First-principles data

DFT-r2SCAN predicts that Ba3B6O13H2 (Pc, No. 7) has an elastic constant (C46) of 14.5 GPa.

DFT-HSE06 gives NpRa2S6 (P4_2/nmc, No. 137) a calculated band gap of 2.06 eV.

r²SCAN+U predicts that CaV2O4 (C2221) has an electrons per atom (filled shells, V 3d) of 3.2, a band centre from the valence band top (filled shells, V 3d) of -2.49 eV, an electrons per atom (filled shells, O 2p) of 5.1 and a band centre from the valence band top (filled shells, O 2p) of -4.28 eV.

DFT-r2SCAN predicts that Sr3Pd3In8 (Immm) has a unscreened plasma energy of free electrons of 3.41 eV, a least unscreened plasma energy over polarisations of 3.06 eV, a lowest plasmon of 11.20 eV, a plasmonic quality −ε1/ε2 at 633 nm of 0.18, a sunlight absorbed by an opaque piece of 40 % and a daylight through a 10 nm film of 23 %.